Calculated properties

F11 Hf2 Na1 Ni1 [C2/m] | r²SCAN | maximum local spin moment 1.800 μB
caesium silver antimony bromide [P4/mmm], P4/mmm order with 33% unlike pairs | GGA-PBEsol | mass per unit volume 4.688 g/cm3 | ⟨dNN⟩ 2.940 angstrom